Simulation summary

Within r²SCAN, Hf4CdGaBi2N2 in P6_3/mmc, no. 194 is found to have a volume per atom of 19.6 Å3/atom.